Calculated properties

Formula & Symmetry & Case & Functional & Remark & Result \\
\hline
gaseous SbHF & - & name: fluorohydridoantimony & binary-encounter-Bethe (BEB) theory on G0W0 levels//ωB97X-D3(BJ) & not checked against measurements & electron-impact ionization rate coefficient (Maxwellian electrons, kT = 2 eV) 2.6e-16 m³/s; electron-impact ionization rate coefficient (Maxwellian electrons, kT = 3 eV) 1.8e-15 m³/s; electron-impact ionization rate coefficient (Maxwellian electrons, kT = 5 eV) 1e-14 m³/s; electron-impact ionization rate coefficient (Maxwellian electrons, kT = 10 eV) 4.6e-14 m³/s \\
the reaction Ru(dmpd)2* + O* → Ru(CH3C(CH2)CHC(CH2)CH2)(dmpd)* + OH* on Ru(10-15) precovered with 5.9 O per nm² & - & 1.69 nm² cell, dmpd: 2,4-dimethylpentadienyl & rev-vdW-DF2 & this method missed its lab check on clean surfaces' barriers; the layer rearranges into a higher form than its reference, and a lower one may exist; the search may have missed a lower arrangement of the layer & activation barrier from the separately adsorbed reactants 1.36 eV \\
amorphous InGaZnO4 surface with 6.9 OH groups per nm² & - & band of the bend of OH bonded to Ga and W (the higher in wavenumber of 2 such; one mode per cell) at the reacting site before the step O-H* + O-WF5* → (O)2WF4* + HF (earlier: WF6 binds at O-H and loses F as HF), 1.2 nm² supercell & r2SCAN+rVV10 & such values missed their lab check in r2SCAN+rVV10; one small patch, and a learned potential made the glass & harmonic wavenumber 941 cm-1; harmonic wavenumber with D in place of H 746 cm-1 \\
rutile titanium(IV) oxide & - & oxygen-site vacancy (V_O), M_tot = 1 μ_B at q = +1, M_tot = 2 μ_B at q = 0 & DD-r2SCAN & depends on the cell's size & transition level above valence band (+1/0) 3.19 eV; transition level below conduction band (+1/0) 0.28 eV \\
adsorbed HCO on Mo(321) with preadsorbed F at 10.8 atoms/nm² & - & 1.11 nm² surface supercell & RPBE//rev-vdW-DF2 & the same calculation in rev-vdW-DF2 missed its lab check on clean surfaces; the layer rearranges into a higher form than its reference, and a lower one may exist & formation energy (against CH4(g), H2O(g) and H2(g)) 2.28 eV; change in adsorption energy from the clean surface (positive if weaker) 1.39 eV \\
the gas-phase protolysis Ta((CH3)3CN)(N(CH3)2)3 + H2O2 → Ta((CH3)3CN)(N(CH3)2)2(OOH) + HN(CH3)2 & - & - & PW6B95-D3(BJ)//ωB97X-D3(BJ) & the same calculation in ωB97M-V missed its lab check on transition metals' reaction enthalpies & reaction enthalpy at 298 K -64.9 kJ/mol \\
pristine (0001) facet of Re & - & ordered monolayer of the thiol C6H6S (R-SH → RS* + ½ H2, R = phenyl), 3.81 molecules/nm², 2 per cell & BEEF-vdW on rev-vdW-DF2 geometries & not checked against measurements; a ring has leant over, and binds through its carbons & reaction energy per molecule (from the uncoated surface and the gas, negative if favourable) -1.74 eV \\
AbbA BaC-stacked antiparallel bilayer of CdI2-type ZnCl2 on GaS & - & bottom-up stacking notation, uppercase anions, strained into a commensurate 1×1 cell & rev-vdW-DF2 & not checked against measurements & valence band maximum relative to the vacuum above -6.369 eV; conduction band minimum relative to the vacuum above -3.885 eV \\
pristine (110) facet of Ta & - & ordered monolayer of the sulfonic acid C10H5F17O3S (R-SO3H → RSO3* + ½ H2, R = 1H,1H,2H,2H-perfluorodecyl) & r2SCAN+rVV10 on rev-vdW-DF2 geometries & this kind of calculation missed its lab check & packing density with the lowest energy per molecule (out of 2.61, 3.26 and 3.72) 3.26 molecules/nm² \\
beta-gallia & C2/m, #12 & magnesium–zinc defect pair (Mg_Ga–Zn_Ga), charge 0, spin 1, on the Ga site with 4 O at a mean 1.84 Å and the Ga site with 6 O at a mean 2.00 Å, about C1 symmetry, nucleus: Zn with 4 O at 1.86 to 2.01 Å, part of the defect, 1.98 Å from the atom with the most spin & DD-PBE0 on HSE06 geometries & the ground state is unsure & quadrupole coupling eQVzz/h of ⁶⁷Zn -30.6 MHz; net spin on the atom (in its Voronoi cell) 0.006 electrons \\
amorphous Si3N4 terminated with 4.3 F atoms and 4.3 NH groups per nm² & - & etch step (*N)2(*NH)SiF + HF(g) + NH3(g) → (*N)2SiF2···*NH2 + NH3(g) (HF adding across the Si-N back bond (to *NH), with NH3 as the proton's relay), reacting Si with initial Si–F 1.59 Å and Si–N 1.69, 1.80 and 1.84 Å, 1.16 nm² supercell & rev-vdW-DF2//r2SCAN+rVV10 & not checked against measurements; its edge-sharing tetrahedra may be unusually reactive; one patch of a glass that a learned potential made; one site of one small amorphous model; other bonds change too; the surface is metastable, as it has a lower form & reaction energy (from the separated reactants to the separated products) -2.67 eV; reaction energy (from the separated reactants to the adsorbed products, before desorption) -3.36 eV; desorption energy of the gaseous product 0.68 eV \\
thermal ALD of ScSi on Sc/Si-terminated ScSi(010) (axes c < a < b) from Sc(MeCp)3, then SiH3Cl & - & doses: 10 Pa for 2 s then 100 Pa for 10 s, with 5 s purges & a mean-field microkinetic model on optB88-vdW//rev-vdW-DF2 (worse than guessing on published processes) & this model missed its lab check; the model has no silicide that is richer in Si; growth from the precursor alone may be false; the precursor already loosens a ligand as it lands; the model has no sink for the precursor's carbon, so any that stays limits growth; no growth of ScSi; that may be false, as this functional puts deposition too far uphill & net Sc growth per cycle (100 °C) 0.00 atoms/nm² \\